optB86b-vdW run on SiSbTe3 (space group R-3) finished: enthalpy of formation = -0.10 eV/atom
mBEEF run on Cs2PdF3Cl (space group Amm2, #38) (remark: doubtful) finished: electron band mass = 2.46 m_e